Formula	Space group	Method	First-neighbor distance r(Cr–Rh) [Å]	First-neighbor distance r(Mn–Rh) [Å]
Cr5MnRh6	Cmmm, orthorhombic	r2SCAN	2.65	2.66